DFT results

Calculations on TlScGeS<sub>4</sub> [P2<sub>1</sub>] with r2SCAN yield a formation enthalpy of -1.05 eV/atom.